{"formula": "monoclinic hafnium oxide", "sg": "P2_1/c", "case": "substitutional La on the Hf site adjacent to substitutional Si on the Hf site, charge 0, spin 1/2, about C1 symmetry, nucleus: Hf with 7 O at 2.01 to 2.27 Å, 2.14 Å from the atom with the most spin", "xc": "HSE06", "remark": "a lower, rearranged state exists; the isotropic part lacks core polarization", "isotropic ¹⁷⁷Hf hyperfine coupling a [MHz]": -20.6, "axial ¹⁷⁷Hf hyperfine coupling b (A∥ = a + 2b) [MHz]": 0.80}